Simulation summary

Co₄PtPd₂Ni₃ (P4mm), pressurized to 5 GPa | hybrid DFT (HSE06) (remark: doubtful: the run may have ended in a false, metastable or unconverged electronic or spin state) | magnetic moment 1.10 μB/atom
Ca₂IrPtO₆ (P3̄m1), fixed Ba₂IrPtO₆ cell | DFT-PBEsol | magnetic moment 0.02 μB/atom
Mg₂CrTaN₄ (P2/m), uniaxial strain ε = +1.5% along [100] | revM11 | magnetic moment 0.00 μB/atom
α′-CoFe | SCAN | magnetic moment 2.39 μB/atom [experiment: saturation moment per atom = 2.5 μB (0 K)]
Ba₃SrFe₂S₉ (P3m1) | WC (remark: not the ground state) | magnetic moment 0.00 μB/atom
ScVNO (P4/mmm) | TPSS | magnetic moment 0.00 μB/atom
Y₂CoNi₄Si₃ (P4̄m2), uniaxial strain ε = -2% along [100] | SOGGA | magnetic moment 0.19 μB/atom
MnRhO₄ (P2₁) | DFT (LDA) | magnetic moment 0.37 μB/atom
CrAu₂ (Pnma) | DFT-PBEsol (remark: not the ground state) | magnetic moment 1.28 μB/atom
MnRh₂Al₄ (P4/mmm) | DFT (r2SCAN) | magnetic moment 0.00 μB/atom
TaNbV₂O₆ (R3), FM ordering | hybrid DFT (HSE06) | magnetic moment 0.40 μB/atom
NbMn₂Te₆ (C2/m), biaxial ε∥ = -0.8%, (010) plane | r2SCAN+rVV10 | magnetic moment 0.53 μB/atom
Rh₈Fe (I4/mmm) | DFT-PBEsol | magnetic moment 0.18 μB/atom
VO₂ (Cmcm), biaxial ε∥ = +2.25%, (001) plane | hybrid DFT (HSE06) | magnetic moment 0.33 μB/atom
Ti₂WMoCo₈ (P3m1) | DFT (r2SCAN) (remark: doubtful) | magnetic moment 0.96 μB/atom
Ba6Ni5O15 (R32), at 9 GPa | BEEF-vdW | magnetic moment 0.08 μB/atom
Co₂Cu₃Pt₃ (Pm) | hybrid DFT (HSE06) | magnetic moment 0.59 μB/atom
MoReSe₄ (P6̄m2) | vdW-DF-cx | magnetic moment 0.07 μB/atom
MnZnGa₄O₈ (F4̄3m), biaxial ε∥ = +1%, (111) plane | hybrid DFT (HSE06) | magnetic moment 0.36 μB/atom
K2MnS2 (Ibam) | r2SCAN0 | magnetic moment 1.00 μB/atom
TiOF (P41212), on the lattice of VOF | DFT (r2SCAN) | magnetic moment 0.33 μB/atom
Mg₅CuNi₂O₈ (P4/mmm) | AM05 | magnetic moment 0.10 μB/atom
Co₃Ge₂Te₂ (R3̄m) | rSCAN | magnetic moment 0.60 μB/atom
TiTaO4 (P2/c) | HISS | magnetic moment 0.17 μB/atom